{"formula": "wurtzite (B4) ZnO with a bare (10-10) surface", "case": "reacted SiH4 (split into SiH3 (on O) and H (on Zn)), coverage 0.75 per nm²", "xc": "r2SCAN on r2SCAN+rVV10 geometries", "remark": "other products may be lower", "shift of the vacuum level by the adsorbate (relative to the adsorbate-free surface) [eV]": 0.00}
{"formula": "an extra O atom in amorphous VN", "case": "begun with parallel moments, in one cell, at the highest saddle of the easiest endless path, with nearby atoms V 1.93, V 1.98, V 2.00 Å away, without zero-point energy", "xc": "DFT (PBEsol)", "remark": "not checked against measurements; the magnetic state may change with the impurity at a site; the glass itself settled at a site, which makes this unsure; a most stable site has a host atom moved to another place, and a lower one may have been missed; for H in metallic glasses such barriers are mostly above the measured ones; a learned potential made the glass", "activation energy of diffusion [eV]": 2.44}